{"compound": "thermal ALD of Ru on Ru(0001) from Ru(hfac)2(CO)2, then NH3, then H2", "system": "doses: 10 Pa for 2 s then 100 Pa for 10 s then 100 Pa for 10 s, with 5 s purges, hfac: hexafluoroacetylacetonate", "method": "a mean-field microkinetic model on optB88-vdW//rev-vdW-DF2 (worse than guessing on published processes)", "remark": "this model missed its lab check; the model has no sink for the precursor's carbon, so any that stays limits growth; no sign that the precursor is stable", "upper temperature limit of the ALD window (scanned from 50 to 400 °C) [°C]": 400}